First-principles data

- LiCu2Se2 (P-3m1): r²SCAN spectral extent of optical hyperbolicity 0.40 eV, interband ε2 averaged over 800–2500 nm 11
- SrAu2Sn (P63/mmc): r²SCAN spectral extent of optical hyperbolicity 0.26 eV, interband ε2 averaged over 800–2500 nm 26
- Sc3Au2 (P4/mbm): r²SCAN spectral extent of optical hyperbolicity 0.00 eV, interband ε2 averaged over 800–2500 nm 42
- MgGa5 (Cmmm, No. 65): r²SCAN spectral extent of optical hyperbolicity 0.00 eV, interband ε2 averaged over 800–2500 nm 111
- FeCoRh2 (I-4m2, No. 119): r²SCAN spectral extent of optical hyperbolicity 0.00 eV, interband ε2 averaged over 800–2500 nm 57
- Mg4Zn2Al (R-3m, No. 166): r²SCAN spectral extent of optical hyperbolicity 0.00 eV, interband ε2 averaged over 800–2500 nm 51
- Sc5TiIr6 (Immm): r²SCAN spectral extent of optical hyperbolicity 0.00 eV, interband ε2 averaged over 800–2500 nm 36
- Hf4C2BiP (P-6m2, No. 187): r²SCAN spectral extent of optical hyperbolicity 0.00 eV, interband ε2 averaged over 800–2500 nm 38